First-principles data

ZnTe [F-43m], In on Zn's site, charge +1; HSE06; separation between the indium atom and each of its 4 nearest tellurium atoms: 2.79 Å; k_stretch(In–Te) for the 4 nearest Te atoms: 5.1 eV/Å²